When the ligand transfer O* + BBr3 → O-BBr2* + Br*, which hands Br to a top Mg atom (originally bonded to 5 O) on bare MgO(100) (1.41 nm² cell) is calculated with RPBE//r2SCAN+rVV10 (remark: not checked against measurements; the ligand ends on another atom), the reaction energy with the separated reactants as the zero of energy is -0.63 eV. When RuAl(110)/SiO2(0001) coincidence interface (α-quartz, O-terminated), W on Al site (1 solute per 1.26 nm², 10:6 surface unit cell match, twist angle 0°, SiO2 strain 1.1% and -1%) is calculated with GGA-PBEsol (remark: not checked against measurements; an idealized interface, with no sites tried inside the SiO2; the partner has distorted; the interface was relaxed in a higher electronic state), the segregation energy at the most stable site, relative to a substitutional site in bulk RuAl (negative = favorable segregation) is 0.62 eV. When an ordered monolayer of the alcohol C10H5F17O (R-OH → RO* + ½ H2, R = 1H,1H,2H,2H-perfluorodecyl) on bare Co(0001) (3.17 molecules per nm², 1 per cell) is calculated with rev-vdW-DF2 (remark: not checked against measurements; uncertain by about 0.2 μB), the spin moment of the ferromagnetic slab after coating minus that before is 0.0 μB per molecule. When Al substituting for Ni at the coincidence interface of Pnma NiSi(010) with Ta-terminated WC-type TaN(0001) (most stable site, one solute atom per 1.42 nm², matched at 5:19 surface cells, rotated by 7.4°, TaN strained by 3.5% and -3%) is calculated with r²SCAN (remark: an idealized interface, with no sites tried inside the TaN), the distance between the aluminum solute and its closest nickel neighbor is 2.35 Å, the distance between the aluminum solute and its closest silicon neighbor is 2.55 Å, the distance between the aluminum solute and its closest tantalum neighbor is 2.79 Å, the net Bader charge of the Al solute is 1.57 e and the Voronoi atomic volume of segregated Al is 14.4 Å³. When an ordered monolayer of C6H6O (R-OH → RO* + H*, R = phenyl, H* on a surface anion) on bare (10-10)-oriented GaN surface (areal density 3.04 nm⁻², 1-molecule supercell) is calculated with optB88-vdW on rev-vdW-DF2 geometries (remark: not checked against measurements), the per-molecule reaction energy ΔE_r (from the uncoated surface and gaseous reactant, ΔE_r < 0 favorable) is -3.37 eV. We ran HSE on a substitutional N atom complexed with a substitutional Si atom in diamond-cubic Ge (charge-state-specific ground-state geometry) and found that its defect level E(0/-1) − E_v, hydrostatic strain with ΔV/V₀ = -1.5% is 0.277 eV, its defect level E(0/-1) − E_v, hydrostatic strain with ΔV/V₀ = +1.5% is 0.302 eV, its (0/-1) transition level above the valence band maximum under -2% biaxial (001) in-plane strain, for the lowest-energy orientation is 0.142 eV, its (0/-1) transition level above the valence band maximum under +2% biaxial (001) in-plane strain, for the lowest-energy orientation is 0.116 eV, its ε(0/-1) − E_VBM for the lowest-energy orientation under [110] uniaxial stress at -1% strain is 0.201 eV and its ε(0/-1) − E_VBM for the lowest-energy orientation under [110] uniaxial stress at +1% strain is 0.231 eV. When AlP:Be (F-43m, N_Be = 7.6×10²⁰ cm⁻³, 3.12% of Al sites) (periodic dopants in charge state q = 0, undoped lattice parameters from r2SCAN, w/o SOC) is calculated with LAK on r2SCAN geometries (remark: not checked against measurements), the scattering potential of the dopant for valence band holes (product of cell volume and r.m.s. matrix element, wave vector change 0.57 Å⁻¹, 0.15 eV from the band edge) is 32 eV Å³. We ran GGA-PBEsol on an anatase-type TiO2–ZrO2 superlattice with (001) stacking (2/1 cation-layer repeat, stress σ = 0, SG C2/c, ideal anatase axes, a ≤ b) (remark: the same calculation in r2SCAN+rVV10 missed its lab check) and found that its soft-mode frequency (E ∥ a) is 213 cm⁻¹, its wavenumber of the soft transverse optical phonon polarised along b is 213 cm⁻¹, its soft phonon frequency for polarization along c is 155 cm⁻¹, its Δε_soft/ε_ion along a is 0.17, its Δε_soft/ε_ion along b is 0.17 and its ratio of the soft-mode dielectric strength to the ionic permittivity along c is 0.10. When a Ga atom (bonded to 4 O; 2.78 Å from the defect) at interstitial H (charge -1; as a hydroxyl; nearest metals Zn at 2.4 Å, Zn at 2.4 Å, Ga at 2.8 Å, In at 2.9 Å and Ga at 3.0 Å) in a-InGaZnO (In:Ga:Zn = 2:1:1) is calculated with r²SCAN (remark: such values missed their lab check; a learned potential made the glass; it may ionize in a larger cell; metals trap two of the electrons, and in HSE06 such forms are almost never as stable as charge +1), the ⁷¹Ga quadrupolar coupling constant C_Q is 23.4 MHz and the electric-field-gradient (EFG) asymmetry η is 0.81. We ran r2SCAN-D4/SMD//B3LYP-D4 on SiGe oxide etching by acid hydrolysis with H3O⁺(aq) (cluster Ge(OH)3-OSiH3, Ge-O bond broken) (associative attack at 1 molar etchant, with 6 more water molecules included explicitly) (remark: this method missed its lab check; the change with temperature is unreliable; probably too high, as the hydronium must stay beside the bond) and found that its lg(k/s⁻¹) per bond from Eyring theory at 80 °C and c(etchant) = 1 mol/L is 5.7 and its lg(k/s⁻¹) per bond from Eyring theory at 160 °C and c(etchant) = 1 mol/L is 5.0. We ran r²SCAN on Pt on Hf's site in HfZrO4 in P-1 (an ordered alloy) and found that its Bader charge of the Pt atom in charge state +2 is 1.93 e, its Bader charge of the Pt atom in charge state +1 is 1.82 e, its Bader charge of the Pt atom in charge state 0 is 1.65 e, its Bader charge of the Pt atom in charge state -2 is 0.90 e and its Bader charge of the Pt atom in charge state -4 is 0.01 e. When an O atom (bonded to 3 Al of the surface) of reacted W(CO)6 (split into C6O5W (on Al and N) and O (on Al)) on AlN(10-10) (clean surface) (at a coverage of 1.08/nm²) is calculated with PBEsol ΔSCF on r2SCAN+rVV10 geometries (remark: its lab check passed, but had no case like this; other products may be lower), the BE(O 1s) relative to E_vac of the surface prior to adsorption (single-line experimental calibration) is 536.34 eV.